First-principles data

- trirutile ZnTa2O6, uniaxial [001] strain of -1.5%: HSE06+BSE n_BSE(589 nm) 2.394
- HfZrGe2O8 in No. 119: HSE06+BSE n_BSE(589 nm) 2.078
- HfSnO4 in No. 65: HSE06+BSE n_BSE(589 nm) 2.075
- MgZn3O4 in No. 65, uniaxial [100] strain of -0.8%: HSE06+BSE n_BSE(589 nm) 2.088
- Mg2CdZnO4 in No. 166, pressurized to 15 GPa: HSE06+BSE n_BSE(589 nm) 1.978
- spinel MgIn2O4: HSE06+BSE n_BSE(589 nm) 2.019
- CaMgHf2O6 in No. 44: G0W0+BSE n_BSE(589 nm) 2.103
- RbK2NaBr4 in No. 10, biaxial ε_∥ = -1.5%, (001) plane: HSE06+BSE n_BSE(589 nm) 1.831